Calculations on the reaction AsH3 → AsH2* + H* (with the H going to the surface's O, opening one of the surface's Si-O bonds) on OH-terminated amorphous SiO$_2$ (4.1 OH nm⁻²) (1.45 nm² cell) with r2SCAN+rVV10 (remark: one patch of a glass that a learned potential made; the slab has a lower form) yield a d$_{TS}$(H–O) of the bond formed in the reaction of 1.08 Å, a d$_{TS}$(As–Si) of the bond formed in the reaction of 2.87 Å, an As–H separation at the saddle point for the bond that breaks of 2.02 Å, an O–Si separation at the saddle point for the bond that breaks of 1.78 Å, a lower bound on the saddle-point imaginary frequency of 531 cm⁻¹ and a ΔZPE‡ relative to the separated reactants of -0.02 eV.